{"compound": "reaction Rh(Me-amd)(CO)2* → Rh(CO)2* + Me-amd* on Rh(111) precovered with 7.6 CO per nm²", "system": "1.57 nm² cell, Me-amd: N,N'-dimethylacetamidinate", "method": "harmonic transition-state theory on rev-vdW-DF2", "remark": "this method missed its lab check on clean surfaces' barriers; may be too fast, as any rise to the separated fragments isn't counted", "log10 of the forward rate constant in s⁻¹ at 200 °C": 9.8, "log10 of the forward rate constant in s⁻¹ at 300 °C": 10.6, "log10 of the forward rate constant in s⁻¹ at 400 °C": 11.2}
{"compound": "the reaction IrO(hfac)* → Ir(hfac)* + O* on Ir(100)", "system": "hfac: hexafluoroacetylacetonate", "method": "harmonic transition-state theory on optB88-vdW//rev-vdW-DF2", "remark": "the same calculation in rev-vdW-DF2 missed its lab check on barriers; the barrier may be far too high, as the path may not begin at the reactant's lowest pose", "log10 of the forward rate constant in s⁻¹ at 200 °C": 5.1, "log10 of the forward rate constant in s⁻¹ at 300 °C": 6.4, "log10 of the forward rate constant in s⁻¹ at 400 °C": 7.3, "log10 of the site-normalized backward rate constant in s⁻¹ at unit coverages, 300 °C": 6.1}
{"compound": "HCHO(ads) → HCO(ads) + H(ads) on Ru(0001) with 1.3 nm⁻² of preadsorbed 2,4-dimethylpentadienyl", "system": "1.59 nm² cell, dmpd: 2,4-dimethylpentadienyl", "method": "harmonic transition-state theory on rev-vdW-DF2", "remark": "this method missed its lab check on clean surfaces' barriers", "log10 of the forward rate constant in s⁻¹ at 200 °C": 11.4, "log10 of the forward rate constant in s⁻¹ at 300 °C": 11.7, "log10 of the forward rate constant in s⁻¹ at 400 °C": 12.0}
{"compound": "dissociation of adsorbed HCHO into adsorbed CH₂ and O on Mo(110) with 2.3 preadsorbed Cp ligands per nm²", "system": "surface cell area 1.75 nm²", "method": "harmonic transition-state theory on optB88-vdW//rev-vdW-DF2", "remark": "the same calculation in rev-vdW-DF2 missed its lab check on clean surfaces' barriers", "log10 of the forward rate constant in s⁻¹ at 200 °C": 9.0, "log10 of the forward rate constant in s⁻¹ at 300 °C": 9.8, "log10 of the forward rate constant in s⁻¹ at 400 °C": 10.3, "log10 of the site-normalized backward rate constant in s⁻¹ at unit coverages, 300 °C": -5.9}